the gas-phase dissociative electron attachment e⁻ + V(NtBu)Cl3 → V(NtBu)Cl2 + Cl⁻ was studied in r²SCAN-D4//ωB97X-D3(BJ) (remark: not checked against measurements; the double hybrid and the other functionals disagree), where its 0 K thermochemical limit for the reaction equals 0.25 eV. Within B2GP-PLYP-D3(BJ)//ωB97X-D3(BJ), the gas-phase ion-pair formation e⁻ + Mg(EtCp)(NH2) → Mg(EtCp)⁺ + NH2⁻ + e⁻ (remark: not checked against measurements) is found to have a 0 K thermochemical limit for the reaction of 9.33 eV. Within B2GP-PLYP-D3(BJ)//ωB97X-D3(BJ), the gas-phase dissociative electron attachment e⁻ + Cu(nacnac)(C2H4) → Cu(C2H4)⁻ (as loosely held pieces) + nacnac (nacnac: N,N'-dimethyl-2,4-pentanediiminato) (remark: not checked against measurements; spin-contaminated) is found to have a 0 K thermochemical limit for the reaction of 4.16 eV. the gas-phase dissociative ionization e⁻ + BMe2(NC4H8) → BMe2⁺ + NC4H8 + 2 e⁻ (ligand: pyrrolidino) was studied in CCSD(T)//ωB97X-D3(BJ) (remark: not checked against measurements), where its 0 K thermochemical limit for the reaction equals 11.44 eV. Within PBE0-D3(BJ)//ωB97X-D3(BJ), the gas-phase dissociative ionization e⁻ + La(OH)(OEt)2 → La(OH)(OEt)⁺ + OEt + 2 e⁻ (remark: not checked against measurements; a structure keeps a stray imaginary mode) is found to have a 0 K thermochemical limit for the reaction of 9.24 eV. Within CCSD(T)//ωB97X-D3(BJ), the gas-phase dissociative ionization e⁻ + BMe3(OMe2) → BMe2(OMe2)⁺ + CH3 + 2 e⁻ (remark: not checked against measurements) is found to have a 0 K thermochemical limit for the reaction of 8.42 eV. the gas-phase dissociative ionization e⁻ + YCl3(OMe2) → YCl3 + Me2O⁺ + 2 e⁻ was studied in CCSD(T)//ωB97X-D3(BJ) (remark: not checked against measurements), where its 0 K thermochemical limit for the reaction equals 11.41 eV. Within ωB97M-V//ωB97X-D3(BJ), the gas-phase dissociative electron attachment e⁻ + ScH(iPr)2 → Sc(iPr)2 + H⁻ (remark: not checked against measurements) is found to have a 0 K thermochemical limit for the reaction of 2.57 eV. Within r²SCAN-D4//ωB97X-D3(BJ), the gas-phase dissociative ionization e⁻ + Hf(OMe)4(NMe3) → Hf(OMe)4 + NMe3⁺ + 2 e⁻ (remark: not checked against measurements) is found to have a 0 K thermochemical limit for the reaction of 8.22 eV. Within PBE0-D3(BJ)//ωB97X-D3(BJ), the gas-phase dissociative electron attachment e⁻ + GaMe2(iPr-amd) → GaMe(iPr-amd) + CH3⁻ (iPr-amd: N,N'-diisopropylacetamidinato) (remark: not checked against measurements) is found to have a 0 K thermochemical limit for the reaction of 3.32 eV. the gas-phase dissociative ionization e⁻ + SiF3(hmds) → SiF2(hmds) + F⁺ + 2 e⁻ (hmds: bis(trimethylsilyl)amido) was studied in B2GP-PLYP-D3(BJ)//ωB97X-D3(BJ) (remark: not checked against measurements), where its 0 K thermochemical limit for the reaction equals 24.36 eV. the gas-phase dissociative electron attachment e⁻ + CrCpF → CrF⁻ + Cp was studied in PBE0-D3(BJ)//ωB97X-D3(BJ) (remark: not checked against measurements), where its 0 K thermochemical limit for the reaction equals 2.35 eV. Within B2GP-PLYP-D3(BJ)//ωB97X-D3(BJ), the gas-phase dissociative electron attachment e⁻ + Ni(OH)(dmap) → Ni(dmap) + OH⁻ (dmap: 1-dimethylamino-2-propoxo) (remark: not checked against measurements; spin-contaminated; an electronic state is unsure) is found to have a 0 K thermochemical limit for the reaction of 3.07 eV. the gas-phase dissociative ionization e⁻ + CrCp(NH2) → CrCp⁺ + NH2 + 2 e⁻ was studied in ωB97M-V//ωB97X-D3(BJ) (remark: not checked against measurements), where its 0 K thermochemical limit for the reaction equals 9.95 eV. the gas-phase ion-pair formation e⁻ + PtCl2(PMe3) → PtCl2⁻ + PMe3⁺ + e⁻ was studied in B2GP-PLYP-D3(BJ)//ωB97X-D3(BJ) (remark: not checked against measurements), where its 0 K thermochemical limit for the reaction equals 7.50 eV. the gas-phase dissociative ionization e⁻ + Y(iPr)Cl2 → Y(iPr)Cl⁺ + Cl + 2 e⁻ was studied in B2GP-PLYP-D3(BJ)//ωB97X-D3(BJ) (remark: not checked against measurements), where its 0 K thermochemical limit for the reaction equals 10.99 eV.